First-principles data

GGA-PBE gives CdNiSe2 in R3m, No. 160 ((0001) biaxial strain, ε = -0.8%) an average volume per atom of 24 Å³/atom.
DFT-LDA predicts that ordered Cd0.5Zn0.5Se0.5Te0.5 in R3m, No. 160 has an average volume per atom of 27 Å³/atom.